DFT results

With DFT (LDA), we obtain for a (10-10) thin film of Zr6VGa2 (≈13-Å-thick layer with the outermost Ga substituted by Al, indices in the ordered crystal's lattice basis) (remark: doubtful) a net moment of 0.00 μB per atom.
Calculations on the (100) facet of gadolinium indate (GdInO3) (Pnma, #62) (thickness t = 8.8 Å) with v2-sregTM yield a net moment of 1.40 μB per atom.
With DFT-PBEsol, we obtain for the (010) facet of iridium tetrafluoride (IrF4) (Fdd2, #43) (thickness t = 16.7 Å) a net moment of 0.31 μB per atom.
Calculations on the (11-20) surface of corundum-type V2O3 (R-3c) (9.5 Å film) with r²SCAN+D3(BJ) yield a net moment of 0.80 μB per atom.
With DFT-PBEsol, we obtain for RuPd2Pt6 (Immm, #71) (remark: doubtful) a net moment of 0.20 μB per atom.
Calculations on the FeRh5Pt4(101) surface (P4/mmm, #123) (thickness t = 10.7 Å) with DFT-PBEsol (remark: not the ground state) yield a net moment of 0.27 μB per atom.
Calculations on the MgMnP(100) surface (P4/nmm, #129) (thickness t = 7.4 Å) with DFT (LDA) yield a net moment of 0.83 μB per atom.
Calculations on Ni5Ge (C2/m, #12) with DFT-PBEsol yield a net moment of 0.08 μB per atom.
With N12, we obtain for Li2FeCoO4 (Imm2, #44) a net moment of 0.12 μB per atom.
With DFT-HSE06, we obtain for Ni5PtAl2 (I4/mmm) a net moment of 0.30 μB per atom.
Calculations on the Fe3Co2(001) surface (I4/mmm, #139) (thickness t = 7.0 Å) with DFT-r2SCAN yield a net moment of 2.64 μB per atom.
With HSEsol, we obtain for a (100) thin film of Sc2Ni6Si (≈8-Å-thick layer with the outermost Ni substituted by Co, indices in the ordered crystal's lattice basis) a net moment of 0.54 μB per atom.
Calculations on Ni3AlAg2Cu9 (Cm) with DFT (LDA) yield a net moment of 0.00 μB per atom.
With HSE06+D3(BJ), we obtain for PuBr3 (Cmcm) a net moment of 1.25 μB per atom.
Calculations on the (100) surface of VCo3Ni4 (I4/mmm) (5.2 Å film) with DFT-PBEsol (remark: doubtful) yield a net moment of 0.67 μB per atom.
With rMS-RPBEl, we obtain for FePt2Pd2Ni3 (P2/m, #10) a net moment of 0.86 μB per atom.
Calculations on a (10-10) thin film of FePt2 (around 13 Å in thickness) with DFT (LDA) yield a net moment of 1.28 μB per atom.
Calculations on the (110) surface of Fe2Co2Pd (I4/mmm) (7.9 Å film) with DFT-PBEsol yield a net moment of 1.85 μB per atom.
With DFT-PBEsol, we obtain for KNaEuNbO5 (P4/nmm, #129) a net moment of 0.67 μB per atom.
With PBEsol+SOC, we obtain for NiPt2Ag5 (Cmmm, #65) a net moment of 0.06 μB per atom.
With DFT-r2SCAN, we obtain for the HfCrN(100) surface (P4/nmm, #129) (thickness t = 7.7 Å) (remark: doubtful) a net moment of 0.29 μB per atom.
Calculations on Ir3Co (P-6m2, #187) with DFT-PBEsol yield a net moment of 0.50 μB per atom.
With DFT-HSE06, we obtain for Co2VSiGe (Cmcm, #63) (remark: doubtful: the cells may be in different spin or electronic states, so their differences needn't come from the stated change) a net moment of 0.74 μB per atom.
Calculations on the Sr2CuCrO3S(100) surface (P4/nmm, #129) (thickness t = 7.7 Å) with DFT-HSE06 yield a net moment of 0.38 μB per atom.
Calculations on the (11-20) surface of CoOsF6 (R-3) (7.8 Å film) with DFT-r2SCAN yield a net moment of 0.79 μB per atom.
With DFT (LDA), we obtain for the Mg2FeGa3(10-10) surface (P63/mmc, #194) (thickness t = 9.0 Å) a net moment of 0.20 μB per atom.
With HSE12s, we obtain for a (001) thin film of RhPtPd4 (≈13-Å-thick layer with the outermost Pd substituted by Ni, indices in the ordered crystal's lattice basis) a net moment of 0.74 μB per atom.
With DFT-PBEsol, we obtain for the Fe3N2(001) surface (Pnma, #62) (thickness t = 11.0 Å) a net moment of 1.08 μB per atom.
Calculations on the FePt5Zn4(110) surface (P4/mmm, #123) (thickness t = 4.0 Å) with HISS yield a net moment of 0.39 μB per atom.
With DFT-r2SCAN, we obtain for TiAg8 (I4/mmm) a net moment of 0.21 μB per atom.
With DFT-PBEsol, we obtain for the Mg3La2Co2(100) surface (C2/m, #12) (thickness t = 5.0 Å) a net moment of 0.00 μB per atom.
With DFT-PBEsol, we obtain for the MoCrC(11-20) surface (P3m1, #156) (thickness t = 5.9 Å) a net moment of 0.18 μB per atom.